3C-SiC (space group F-43m), P on Si's site next to a vacancy of C / HSE06 / binding energy (positive if they attract) (Fermi level at the valence band's top) -0.93 eV / binding energy (positive if they attract) (Fermi level at mid-gap) -0.47 eV / binding energy (positive if they attract) (Fermi level at the conduction band's bottom) 0.99 eV / binding energy (positive if they attract) (between neutral defects) 0.99 eV
AuInS (space group P21/c), S vacancy / r2SCAN with HSE06 band edges (remark: further charges may be stable) / zero phonon line (hole capture at charge +1) 0.92 eV / relaxation energy (hole capture at charge +1) 0.57 eV / mean phonon energy (hole capture at charge +1) 9 meV / lower bound on the Huang Rhys factor (hole capture at charge +1) 62.8 / classical barrier to nonradiative capture (hole capture at charge +1) 0.05 eV
CuGaTe$_{2}$ (copper gallium telluride) (space group #160), (01-12) face, Te termination above Te and Ga / r2SCAN+rVV10 / work function 5.52 eV
Ba$_{2}$In$_{3}$Sn (space group #8), (100) face, half a plane of Ba termination above In and, on the other side, half a plane of Ba termination above Ba and In / r2SCAN / mean surface energy 0.59 J/m² / mean tensile surface stress averaged over directions 0.1 N/m
D019 yttrium trialuminide (space group #194), Al–Y antisite pair, charge: 0 / r2SCAN / energy to exchange two nearby atoms 3.42 eV
FeTiTaO$_{6}$ (space group #102), (100) face, 3 O termination above FeTiTa, from the bulk band edges / r2SCAN+U / electron affinity 5.56 eV
Sc$_{4}$As$_{3}$Te (space group #194), (0001) face, half a plane of Te termination above Sc / r2SCAN / outer atoms move out from slab middle (Te) -0.02 Å
Bi$_{4}$(P$_{2}$Se$_{6}$)$_{3}$ (space group #2), (-111) face, 6 Se termination above Se / r2SCAN+rVV10 / surface energy 0.29 J/m²
FeAlSi$_{2}$ (space group #63), (111) face, Si termination above Al / r2SCAN / tensile surface stress averaged over directions -1.0 N/m
Co$_{2}$Ta$_{9}$S$_{6}$ (space group #189), neutral S vacancy, 3f position, fractional coordinates 0.7, 0, 0, S-rich chemical potential / r2SCAN / unrelaxed formation energy 3.23 eV / change of net moment 0.0 μB
BiInTe$_{2}$ (space group #160), Sn at the Bi position, defect formation energy minimized over growth conditions / r2SCAN+rVV10 with HSE06 band edges (remark: The perfect crystal gains by a distortion that a defect or a carrier set off in another calculation, so it is probably unstable at 0 K, and these numbers are for the undistorted form) / formation energy with Fermi level at valence band top (charge 0) -0.03 eV / formation energy with Fermi level at valence band top (charge -1) -0.02 eV
Mg$_{2}$ZnS$_{3}$ (space group #9), Al at the Mg position, 4a position with (x, y, z) = (0, 0.08, 0) / r2SCAN with HSE06 band edges / unpaired electrons (charge +1) 0.00 / unpaired electrons (charge 0) 1 / unpaired electrons (charge -1) 0.00